polar orthorhombic Pca2_1 phase of HfO₂ with 12.5% of its cations replaced by Al clustered on neighbouring sites and 3.12% of its O sites vacant for charge compensation, stress-free, Hf28Al4O62 cell by r2SCAN+rVV10 → mean BEC of Al 3.22 e, mean BEC of Hf 5.12 e, mean BEC of O -2.52 e
Ga₂O₃ in the amorphous phase, O atom (neighbours Ga at 1.83 Å (which has 4 O), Ga at 1.85 Å (4 O), Ga at 2.10 Å (5 O); 3.38 Å from the defect) at an O vacancy holding one H (charge +1; as H on metal; the missing O was bonded to 3 Ga; nearest metals Ga at 1.8 Å, Ga at 1.9 Å, Ga at 2.4 Å, Ga at 3.3 Å and Ga at 3.6 Å) by r²SCAN (remark: not checked against measurements; a learned potential made the glass; without the cell's charged background, about 0.2 eV higher per unit of positive charge; with the core hole its sign may differ) → initial-state oxygen 1s core-electron binding energy minus its mean value in the film without defects 0.29 eV, initial-state ΔBE(O 1s) vs. the same atom without the defect 1.01 eV
gas-phase activation of HI by Ir(acac)(CO)₂ to give the oxidative-addition product IrH(acac)I(CO)₂, acac: acetylacetonate by transition-state theory with Eckart tunneling on ωB97M-V//ωB97X-D3(BJ) (remark: this method missed its lab check on rates; may be far slower at low pressure) → log10 of the per-collision reaction probability at 100 °C in the high-pressure limit -8.5, log10 of the per-collision reaction probability at 200 °C in the high-pressure limit -7.6, log10 of the per-collision reaction probability at 300 °C in the high-pressure limit -7.0, log10 of the per-collision reaction probability at 400 °C in the high-pressure limit -6.6
the aqueous cleavage of the Si-O bond of Si(CH3)(OH)2-OSiH3 (a cluster model of a low-k organosilicate) by water (helped by NH3), 3 further explicit waters, etchant at 1 mol/L, associative path by PBE0-D3(BJ)/SMD//B3LYP-D4 (remark: this method missed its lab check; the change with temperature is unreliable) → log10 of the reaction rate per bond in 1/s from the Eyring equation at 80 °C with 1 M etchant 1.2
free-standing Hf₀.₅Zr₀.₅O₂ slab (parent phase: tetragonal P42/nmc, orientation: (110), cation layers: 6), indexed on a 3.6 × 3.6 × 5.2 Å cell, Hf and Zr in alternate planes, with 1 HCl taken up on each face per 26 Å² cell by HSE06 on r2SCAN+rVV10 geometries (remark: not checked against measurements; it may have no barrier to the lower form; sensitive to the arrangement of H; only metastable; the k-mesh can miss a band edge) → electron affinity (EA) based on the bulk conduction band edge, averaged over the top and bottom surfaces 2.54 eV
OH-terminated α-cristobalite SiO₂(101) bearing 4.9 single Si–OH groups per square nanometer, N atom (in C4H12N2Si; bonded to 2 C and Si; N-C 1.45 Å, N-Si 1.69 Å) of the adsorbed product of the step O-SiH(NMe2)2* + H → O-SiH(NMe2)(NMeCH2)* + H2 (earlier: SiH(NMe2)3 binds at O-H and loses NMe2 as HNMe2), coverage 0.61 per nm² by r2SCAN ΔSCF on r2SCAN+rVV10 geometries (remark: its lab check passed, but had no case like this; the product may have lower forms) → BE(N 1s) relative to E_vac of the surface prior to adsorption (single-line experimental calibration) 404.12 eV
oxygen interstitial (O_i) in a-In-Ga-Zn-O with In:Ga:Zn = 5:1:6, at a site where it rests at charge 0 as a peroxide ion, with O bonded to In at 2.20 Å, In at 2.28 Å, In at 2.55 Å, and O bonded to In at 2.23 Å, In at 2.28 Å, Zn at 2.40 Å by HSE (remark: a learned potential made the glass; not checked against measurements, and a related check on crystals missed; a single hole may be bound too weakly; one site in one model) → acceptor level (0/-1) below E_c -0.04 eV, acceptor level (0/-1) above E_v 2.26 eV
dangling bond on a Si atom back-bonded to three Si atoms, with F added, near the interface between Al₂O₃ and Si(001), 0.6 Å into the Si from interface 2, the lower (001) face of Si against Al2O3 by r²SCAN (remark: one site in one model; shallow levels aren't counted; a lower structure may be missing) → thermodynamically stable charge state across the entire band gap of Si 0.00 e
4H-carborundum (space group P6₃mc, #186), interstitial hydrogen atom adjacent to a vanadium-for-silicon substitution, 4H polytype, charge 0, Cs symmetry, local vibrational mode: the highest of 3, mainly a stretch of C-H by HSE06 at r2SCAN's lattice (remark: rough, as the stretch pulls hard on its neighbours) → harmonic wavenumber ν̃ 2868 1/cm
atomic oxygen adsorbed on the Al–Co-terminated (110) surface of CoAl, the most weakly bound atom of an adsorbed layer of 10.3 O atoms/nm² (7 per cell), with the others left on the surface, most stable site by rev-vdW-DF2 (remark: magnetic, but relaxed without spin) → vertical position of O above the clean surface's outermost atoms 1.05 Å, minimum O–Al interatomic distance 1.78 Å, minimum O–Co interatomic distance 2.02 Å, distance d_O–O to the nearest neighbouring O of the overlayer 2.95 Å, q_Bader(O) -1.41 e
freestanding (001)-oriented Hf₀.₅Zr₀.₅O₂ thin film 6 cation layers thick, cut from the ferroelectric orthorhombic Pca2_1 phase, polar axis c, Hf and Zr in alternate planes, 1×2 cell, with 2 × (OH⁻ added on the positive face and H⁺ added on the negative face), doped with 1 Ti for Hf per 53 Å² cell, dopants in the outermost cation layer at the polarization's positive face by r2SCAN+rVV10 (remark: not checked against measurements) → average effective coordination number (ECN) of titanium atoms 4.2, average bond length around titanium 1.867 Å, average atoms-in-molecules (AIM) charge on titanium 2.26 e, mean bond-vector change far from the dopant atoms 0.00 Å
silicon (100)-(2×1) with a single hydrogen on each dimer atom, etch step (*Si)2(*SiH)SnF + HF(g) + H2O(g) → (*Si)(*SiH)SnF2 + *SiH + H2O(g) (HF breaking the Sn-Si back bond, with H2O as the proton's relay; Sn in place of the reacting Si atom), 1.18 nm² cell by r2SCAN+rVV10 (remark: not checked against measurements) → total binding energy of the two co-adsorbed molecules before reaction (negative if bound) -1.14 eV, ΔE (separated reactants → separated products) -0.13 eV, energy change from the separated reactants to the products as adsorbed, desorption not included -0.67 eV, desorption energy of the gaseous reaction product 0.54 eV
Sn on Ta's site in amorphous Ta4N5, mean over sites by RPBE on r2SCAN geometries (remark: not checked against measurements; a learned potential made the glass; only 2 sites gave a value; sites were chosen for an easy hop of the host's atom) → E_b(solute–V_Ta), neighbouring pair, positive for attraction 0.60 eV
a-In–Ga–Zn–O with cation ratio In:Ga:Zn = 1:4:1, Zn atom (bonded to 4 O at 1.92 to 2.46 Å), defect-free, quenched sample 1 by r²SCAN (remark: such values missed their lab check; a learned potential made the glass; the sign means little, as η is near 1) → C_Q(⁶⁷Zn) 34.8 MHz, asymmetry parameter η of the electric field gradient tensor 0.96
gas-phase reaction YMe3 → YMe2 + Me by a collision-limit estimate on ωB97M-V//PBE0-D3(BJ) (remark: not checked against measurements) → upper limit of log10 k∞ (k∞ in s⁻¹) at 200 °C -13.5, upper limit of log10 k∞ (k∞ in s⁻¹) at 300 °C -8.1, upper limit of log10 k∞ (k∞ in s⁻¹) at 400 °C -4.3
amorphous indium gallium oxide (3:1 In:Ga) with one O replaced by N, at an O site originally bonded to In at 2.14 Å, In at 2.19 Å, In at 2.28 Å, Fermi level at the conduction band minimum, against ½N2 and ½O2 by HSE (remark: a learned potential made the glass; not checked against measurements, and a related check on crystals missed; one site in one model) → formation energy of the defect in the +1 charge state 4.76 eV, formation energy of the defect in the -1 charge state 4.20 eV